Calculations on KZnAl2As3 in P4_2/mmc with r2SCAN+rVV10 yield a computed band-gap energy of 0.47 eV.